First-principles data

[PBE+U] monoclinic V5MoNaO15 [No. 8]: largest spin moment on one atom = 1.020 μB